According to r²SCAN, a Ga atom (bonded to 6 O at 1.95 to 2.05 Å) in amorphous InGaZnO4 (cooled at 3 K/ps) (defect-free, quenched sample 5) (remark: such values missed their lab check; a learned potential made the glass; the sign means little, as η is near 1) has a NQCC C_Q for Ga-71 of -7.5 MHz and a quadrupolar asymmetry of 0.91.